First-principles data

| formula | case | functional | remark | initial-state chemical shift of the Ga 1s binding energy from its mean in the defect-free film [eV] | defect-induced initial-state shift in the Ga 1s binding energy of the same atom [eV] |
|---|---|---|---|---|---|
| amorphous InGaZnO4 quenched at 3 K/ps | Ga atom (bonded to 4 O; 3.41 Å from the defect) at interstitial H (charge -1; as H on metal; nearest metals Ga at 1.6 Å, Zn at 2.0 Å, Zn at 2.4 Å, Ga at 3.1 Å and Zn at 3.1 Å) | r²SCAN | not checked against measurements; a learned potential made the glass; usually not the lowest form at this charge; without the cell's charged background, about 0.2 eV higher per unit of positive charge; with the core hole its sign may differ | 0.07 | 0.03 |
| a-Ga2O3 | Ga atom (neighbours O at 1.82, 1.84, 1.89 and 2.02 Å; nearest metal Ga at 2.77 Å; 2.45 Å from the defect) at an O vacancy (charge +2; the missing O was bonded to 3 Ga; nearest metals Ga at 2.4 Å, Ga at 2.4 Å, Ga at 3.0 Å, Ga at 3.2 Å and Ga at 3.5 Å) | r²SCAN | not checked against measurements; a learned potential made the glass; includes a lasting rearrangement of the glass; without the cell's charged background, about 0.2 eV higher per unit of positive charge; with the core hole its sign may differ | 0.80 | 0.78 |
| amorphous In-Ga oxide (In:Ga = 1:5) | Ga atom (bonded to 4 O; 3.39 Å from the defect) at an O vacancy (charge +2; the missing O was bonded to 3 Ga; nearest metals Ga at 2.1 Å, Ga at 2.6 Å, Ga at 2.7 Å, Ga at 3.1 Å and Ga at 3.4 Å) | r²SCAN | not checked against measurements; a learned potential made the glass; includes a lasting rearrangement of the glass; without the cell's charged background, about 0.2 eV higher per unit of positive charge; with the core hole its sign may differ | 0.01 | 0.08 |
| amorphous Ga-Zn oxide (Ga:Zn = 2:1) | Ga atom (bonded to 4 O; 3.81 Å from the defect) at an O vacancy (charge +2; the missing O was bonded to 3 Ga; nearest metals Ga at 2.0 Å, Ga at 2.2 Å, Ga at 2.4 Å, Zn at 3.1 Å and Ga at 3.1 Å) | r²SCAN | not checked against measurements; a learned potential made the glass; without the cell's charged background, about 0.2 eV higher per unit of positive charge; with the core hole its sign may differ | -0.11 | 0.09 |
| amorphous indium gallium zinc oxide with an atomic ratio of In:Ga:Zn = 1:4:1 | Ga atom (bonded to 4 O; 3.80 Å from the defect) at an O vacancy (charge 0; the missing O was bonded to 1 In and 1 Ga; nearest metals Ga at 1.6 Å, In at 1.7 Å, Ga at 2.8 Å, Zn at 3.0 Å and Ga at 3.7 Å) | r²SCAN | not checked against measurements; a learned potential made the glass; with the core hole its sign may differ | -0.03 | 0.01 |
| amorphous indium gallium zinc oxide with an atomic ratio of In:Ga:Zn = 3:2:1 | Ga atom (bonded to 5 O; to 4 O without the defect; 2.62 Å from the defect) at interstitial H (charge -1; as a hydroxyl; nearest metals Zn at 2.6 Å, Ga at 2.6 Å, In at 2.8 Å, Ga at 2.9 Å and Zn at 3.3 Å) | r²SCAN | not checked against measurements; a learned potential made the glass; metals trap two of the electrons, and in HSE06 such forms are almost never as stable as charge +1; includes a lasting rearrangement of the glass; without the cell's charged background, about 0.2 eV higher per unit of positive charge; with the core hole its sign may differ | -0.23 | -0.15 |
| In-Ga-O in the amorphous phase (In:Ga at. ratio 3:1) | Ga atom (bonded to 4 O; 3.30 Å from the defect) at an O vacancy holding one H (charge -1; as H on metal; the missing O was bonded to 2 In and 2 Ga; nearest metals Ga at 2.0 Å, In at 2.2 Å, In at 2.4 Å, Ga at 2.5 Å and Ga at 3.3 Å) | r²SCAN | not checked against measurements; a learned potential made the glass; it may ionize in a larger cell; metals trap two of the electrons, and in HSE06 such forms are almost never as stable as charge +1; includes a lasting rearrangement of the glass; without the cell's charged background, about 0.2 eV higher per unit of positive charge; with the core hole its sign may differ | 0.10 | 0.10 |
| amorphous indium gallium zinc oxide with an atomic ratio of In:Ga:Zn = 1:3:2 | Ga atom (bonded to 6 O; to 4 O without the defect; 3.80 Å from the defect) at interstitial H (charge -1; as H on metal; nearest metals In at 1.7 Å, Zn at 1.9 Å, Ga at 2.3 Å, Ga at 2.9 Å and In at 3.3 Å) | r²SCAN | not checked against measurements; a learned potential made the glass; usually not the lowest form at this charge; without the cell's charged background, about 0.2 eV higher per unit of positive charge; with the core hole its sign may differ | -0.21 | -0.50 |
| Ga-Zn-O in the amorphous phase (Ga:Zn at. ratio 1:1) | Ga atom (bonded to 4 O; 3.85 Å from the defect) at interstitial H (charge -1; as H on metal; nearest metals Ga at 1.6 Å, Ga at 2.2 Å, Ga at 3.0 Å, Zn at 3.1 Å and Zn at 3.3 Å) | r²SCAN | not checked against measurements; a learned potential made the glass; usually not the lowest form at this charge; without the cell's charged background, about 0.2 eV higher per unit of positive charge; with the core hole its sign may differ | -0.32 | -0.11 |
| amorphous In-Ga-Zn oxide (In:Ga:Zn = 1:3:6) | Ga atom (bonded to 4 O; 3.73 Å from the defect) at an O vacancy holding two H (charge +2; as one H on metal and a hydroxyl; the missing O was bonded to 1 Ga and 3 Zn; nearest metals Ga at 1.8 Å, Zn at 2.1 Å, Zn at 2.3 Å, Zn at 2.8 Å and Zn at 3.3 Å) | r²SCAN | not checked against measurements; a learned potential made the glass; the structure isn't a minimum in HSE06; without the cell's charged background, about 0.2 eV higher per unit of positive charge; with the core hole its sign may differ | 0.59 | -0.01 |
| amorphous indium gallium zinc oxide with an atomic ratio of In:Ga:Zn = 2:2:1 | Ga atom (bonded to 5 O; 3.80 Å from the defect) at interstitial H (charge -1; as H on metal; nearest metals Ga at 1.7 Å, Zn at 1.7 Å, In at 3.0 Å, Ga at 3.0 Å and In at 3.2 Å) | r²SCAN | not checked against measurements; a learned potential made the glass; usually not the lowest form at this charge; includes a lasting rearrangement of the glass; without the cell's charged background, about 0.2 eV higher per unit of positive charge; with the core hole its sign may differ | 0.25 | 0.05 |
| amorphous indium gallium zinc oxide with an atomic ratio of In:Ga:Zn = 2:3:1 | Ga atom (bonded to 5 O; 3.90 Å from the defect) at an O vacancy (charge +2; the missing O was bonded to 1 In and 2 Ga; nearest metals In at 2.2 Å, Ga at 2.2 Å, Ga at 2.3 Å, In at 3.4 Å and Zn at 3.4 Å) | r²SCAN | not checked against measurements; a learned potential made the glass; without the cell's charged background, about 0.2 eV higher per unit of positive charge; with the core hole its sign may differ | 0.62 | 0.25 |
| amorphous In-Ga-Zn oxide (In:Ga:Zn = 4:2:3) | Ga atom (bonded to 4 O; 3.18 Å from the defect) at an O vacancy holding two H (charge 0; as two H on metals; the missing O was bonded to 3 In and 1 Zn; nearest metals Zn at 2.1 Å, In at 2.2 Å, In at 2.3 Å, In at 2.5 Å and Zn at 3.1 Å) | r²SCAN | not checked against measurements; a learned potential made the glass; with the core hole its sign may differ | 0.23 | -0.03 |
| In-Ga-O in the amorphous phase (In:Ga at. ratio 2:1) | Ga atom (bonded to 5 O; 2.55 Å from the defect) at interstitial H (charge +1; as a hydroxyl; nearest metals Ga at 2.4 Å, In at 2.4 Å, Ga at 2.6 Å, Ga at 2.6 Å and In at 2.8 Å) | r²SCAN | not checked against measurements; a learned potential made the glass; includes a lasting rearrangement of the glass; without the cell's charged background, about 0.2 eV higher per unit of positive charge; with the core hole its sign may differ | 0.05 | 0.13 |
| amorphous indium gallium zinc oxide with an atomic ratio of In:Ga:Zn = 1:2:1 | Ga atom (bonded to 4 O; 3.41 Å from the defect) at an O vacancy (charge 0; the missing O was bonded to 3 In; nearest metals In at 1.8 Å, In at 2.0 Å, In at 2.6 Å, Ga at 3.4 Å and Ga at 4.0 Å) | r²SCAN | not checked against measurements; a learned potential made the glass; includes a lasting rearrangement of the glass; with the core hole its sign may differ | -0.19 | 0.11 |
| amorphous indium gallium zinc oxide with an atomic ratio of In:Ga:Zn = 4:1:1 | Ga atom (bonded to 5 O; 3.44 Å from the defect) at interstitial H (charge +1; as a hydroxyl; nearest metals In at 2.7 Å, In at 2.8 Å, In at 2.9 Å, In at 3.0 Å and In at 3.1 Å) | r²SCAN | not checked against measurements; a learned potential made the glass; includes a lasting rearrangement of the glass; without the cell's charged background, about 0.2 eV higher per unit of positive charge; with the core hole its sign may differ | 0.18 | 0.07 |
| In-Ga-O in the amorphous phase (In:Ga at. ratio 1:2) | Ga atom (bonded to 4 O; 3.80 Å from the defect) at an O vacancy (charge 0; the missing O was bonded to 1 In and 2 Ga; nearest metals Ga at 1.6 Å, Ga at 1.8 Å, In at 2.2 Å, Ga at 3.2 Å and Ga at 3.5 Å) | r²SCAN | not checked against measurements; a learned potential made the glass; with the core hole its sign may differ | 0.38 | 0.20 |